Calculated properties

Calculations on a regular O atom near the interface of Al2O3 on As-terminated In0.5Ga0.5As(001) (1.0 Å into the amorphous Al2O3 from interface 1, the upper As-terminated (001) face of In0.5Ga0.5As against Al2O3, total charge +1, reaction: H in a bond of the channel → H on the interface's O) with HISS (remark: one path at one site in one model; not checked against measurements) yield a barrier for the forward reaction of 0.88 eV, an activation energy of the reverse reaction of 0.63 eV and an energy change of the reaction (products minus reactants) of 0.25 eV.
With r²SCAN+rVV10, we obtain for a Si dangling bond (backed by three Si, a centre of the Pb family) near the interface of SiO2/Si(001) interface (model 3) (0.9 Å into the Si from interface 1, total charge 0, reaction: Si-H + H′2 → Si-H′ + HH′) (remark: one path at one site in one model; the same calculation in HSE06 missed its lab check) a barrier for the forward reaction of 2.56 eV, an activation energy of the reverse reaction of 2.44 eV and an energy change of the reaction (products minus reactants) of 0.12 eV.
Calculations on an O vacancy near the interface of SiO2 on Si0.75Ge0.25(001) strained to Si (5.7 Å into the amorphous SiO2 from interface 1, total charge 0, reaction: Si-Si + HF → Si-F + H-Si) with RPBE (remark: one path at one site in one model; the reactants have a lower arrangement; not checked against measurements) yield a barrier for the forward reaction of 1.28 eV and an energy change of the reaction (products minus reactants) of -1.81 eV.
With r²SCAN, we obtain for a regular C-O bond near the SiO2/4H-SiC(1-100) interface (0.4 Å into the amorphous SiO2 from interface 1, total charge 0, reaction: C-O + HF → C-F + H-O) (remark: one path at one site in one model; may include a change elsewhere in the stack; not checked against measurements) a barrier for the forward reaction of 1.86 eV, an activation energy of the reverse reaction of 0.75 eV and an energy change of the reaction (products minus reactants) of 1.11 eV.
With RPBE, we obtain for a dangling bond of Ge3≡Ge• type near the Ge(111)/GeO2 interface (0.9 Å into the Ge from interface 2, total charge 0, reaction: Ge• + H2 → Ge-H + H) (remark: one path at one site in one model; the released atom ends up bonded, not free; not checked against measurements) a barrier for the forward reaction of 1.59 eV, an activation energy of the reverse reaction of 0.86 eV and an energy change of the reaction (products minus reactants) of 0.73 eV.
Calculations on an O vacancy near the interface of SiO2 on Si0.5Ge0.5(001) at the in-plane lattice constant of Si (2.0 Å into the amorphous SiO2 from interface 1, total charge 0, reaction: Si-Si + HF → Si-F + H-Si) with HISS (remark: one path at one site in one model; an end point may not be fully relaxed; the climb out of an intermediate well exceeds this barrier; more than one step, with one saddle converged; not checked against measurements) yield a barrier for the forward reaction of 1.19 eV.